Formula, Case, Functional, Maximum Cp–Mo–O angle [°], θ(O–Mo–O) [°]
gaseous MoCp2(OH)2, name: bis(cyclopentadienyl)dihydroxomolybdenum, ωB97X-D3(BJ), 107, 75